{"compound": "TaAu", "space_group": "Cmcm, orthorhombic", "method": "HSE06", "formation energy [eV/atom]": 0.02}